[r2SCAN+rVV10] (001)-oriented USb2O6 surface (space group C2/m), top layer O, then Sb: surface energy = 0.30 J/m²
[r2SCAN+rVV10] In0.233La0.767Te (space group Fm-3m), random alloy: formation energy = -1.54 eV per atom
[r2SCAN with HSE06 band edges] Zr3SiO8 (space group I-42m) (remark: only lower bounds): p type limit above valence band = 1.58 eV, n type limit below conduction band = 0.40 eV
[r2SCAN] (001)-oriented GaPdHo surface (space group Pnma), top layer Ho, then Pd: surface energy = 1.58 J/m²